Simulation summary

formula	symmetry	system	functional	remark	result
TaI5_ads → TaI4_ads + I_ads on aluminum-terminated Al3Ta(110)	-	-	optB88-vdW//rev-vdW-DF2	this method puts whole depositions too far uphill	reaction energy for separately adsorbed reactants and products -1.31 eV
CHCHC(CHC)CHC(ads) → CCHC(CHC)CHC(ads) + H(ads) on the Ni(111) surface	-	-	RPBE//rev-vdW-DF2	-	activation barrier relative to the adsorbed reactant 0.65 eV
reaction Mo(PhEt)2* + O* → Mo(PhEt)* + cyclo[C(CH2CH3)(O)CHCHCHCHCH]* on Mo(110) precovered with 4.6 O per nm²	-	1.75 nm² cell, PhEt: ethylbenzene	RPBE//rev-vdW-DF2	the clean surface's value is doubtful; only an estimate, as no saddle converged; the clean surface's cell may differ in width; it binds differently on the clean surface	change in apparent activation energy relative to the clean surface, both measured from the gas phase 0.63 eV
amorphous multicomponent oxide with In, Ga and Zn cations in a mole ratio of 3:1:1	-	Ga atom (bonded to 4 O at 1.80 to 1.94 Å), melt-quench model no. 2, without defects	r2SCAN	such values missed their lab check; a learned potential made the glass	⁷¹Ga quadrupole coupling constant (C_Q) 24.6 MHz; electric field gradient asymmetry parameter 0.30
dehydrated surface of amorphous SiO2 with strained, exposed silicon sites and free OH groups at 1.4 nm⁻²	-	band of the antisymmetric Hf-Cl stretch of Cl bonded to Hf (2 modes per cell) at the reacting site after the step O-H* + HfCl4 → O-HfCl3* + HCl, 1.5 nm² surface cell	r²SCAN+rVV10	one small patch, and a learned potential made the glass; the product may have lower forms	mean bond distance of the stretching bonds 2.313 Å; interatomic force constant along the bond axis, from the Cartesian Hessian 16.0 eV/Å²
aqueous-phase hydrolysis of the Si-N linkage by water in the Si(CH3)3-NHSiH3 cluster representing SiCN	-	direct pathway with no adduct intermediate, in pure water, 3 extra water molecules treated explicitly	B3LYP-D4/C-PCM	this method missed its lab check; ωB97M-V's Si-N barriers are far below those from measured etch rates	free energy difference at 25 °C between the two points that fix the ωB97M-V barrier (upper minus lower) 121.2 kJ/mol
bare Cu(100)	-	full inhibitor layer of (dimethylamino)trimethylsilane (bound by SiMe3(NMe2) → SiC5H14N* + ½ H2), 1.01 nm² cell, 2.0 molecules per nm²	r²SCAN+rVV10	the full layer is unfavourable at 200 °C and 100 Pa	E_vac − EF 3.19 eV
β-Si3N4(0001) with 6.0 NH2/nm² and 6.0 NH/nm²	-	band of the antisymmetric N-H stretch of weakly hydrogen-bonded NH2 bonded to Si (one mode per cell) at the reacting site after the step N-H* + SiMe2(NMe2)2 → N-SiMe2(NMe2)* + HNMe2, 1.5 nm² surface cell	r²SCAN+rVV10	the product may have lower forms	mean bond distance of the stretching bonds 1.009 Å; interatomic force constant along the bond axis, from the Cartesian Hessian 42.6 eV/Å²
a free-standing (101) film of 8 cation layers cut from polar orthorhombic (Pca21) HfO2	-	polar axis c, with 2 H2O taken up on each face and 1 × (H⁺ taken off on the positive face and H⁺ added on the negative face) per 36 Å² cell	r²SCAN+rVV10	not checked against measurements	polar displacement at the film center normalized to the bulk value (along the bulk polar direction) 102 %; magnitude of the in-plane cation–anion polar displacement at the film center 0.194 Å; cation off-centring towards the positive face, measured relative to the anions at the film centre 0.221 Å
elemental silicon (Si)	P63/mmc	slip on (10-10) with slip vector [0001], glide plane in the 2.21 Å interlayer gap	HSE06 on r²SCAN geometries	not checked against measurements	γus (normal relaxation only) 1553 mJ/m²
elemental cadmium (Cd)	P63/mmc	slip by 1/3[-12-10] on the (10-10) plane	RPBE on r²SCAN geometries	not checked against measurements	γus (normal relaxation only) 193 mJ/m²
Cu in place of one Pt atom 2.3 Å below the Pt(111) surface	-	-	r²SCAN+rVV10 on rescaled rev-vdW-DF2 geometries	the same calculation in rev-vdW-DF2 missed its lab check on pure metals	E_f(Cu_Pt) with respect to solid Cu and Pt -0.68 eV; segregation energy relative to the equivalent site 4.6 Å below the surface (negative if this site is favored) -0.06 eV
Ru(cyclo[CCHCHCHCHCH])(chd) adsorbed on Ru(0001) precovered with 7.5 CO per nm²	-	1.59 nm² cell, chd: 1,3-cyclohexadiene	rev-vdW-DF2	-	shortest Ru(adsorbate)–Ru(surface) bond length 2.48 Å; nearest surface Ru distance from adsorbate C 2.16 Å; r_max(Ru–C), adsorbate-internal bonds 2.20 Å; longest C-C bond length in the adsorbate 1.54 Å
gas-phase dissociative ionization e⁻ + Al(vinyl) → Al⁺ + C2H3 + 2 e⁻	-	-	ωB97M-V//ωB97X-D3(BJ)	not checked against measurements	thermochemical threshold at 0 K 9.15 eV
gas-phase dissociative ionization e⁻ + SiCl2(NMe2) → SiCl(NMe2) + Cl⁺ + 2 e⁻	-	-	CCSD(T)//ωB97X-D3(BJ)	not checked against measurements	thermochemical threshold at 0 K 15.50 eV
amorphous In-Ga-Zn oxide (In:Ga:Zn = 2:1:1)	-	In atom (bonded to 5 O; 3.88 Å from the defect) at an O vacancy (charge +2; the missing O was bonded to 1 In, 1 Ga and 2 Zn; nearest metals Zn at 1.9 Å, In at 2.4 Å, Zn at 2.8 Å, Ga at 2.8 Å and Ga at 3.6 Å)	LAK on r²SCAN geometries	such values missed their lab check, which had only other elements; a learned potential made the glass; includes a lasting rearrangement of the glass	¹¹⁵In quadrupole coupling C_Q (eQV_zz/h) -268 MHz